DFT results

Q: What does r2SCAN+rVV10 give for a full inhibitor layer of thiophene (bound by thiophene → C4H3S* + ½ H2) on bare Cu(111) (1.48 nm² cell, 4.7 molecules per nm²) (remark: the full layer is unfavourable at 200 °C and 100 Pa)?
A: The workfunction is 3.19 eV.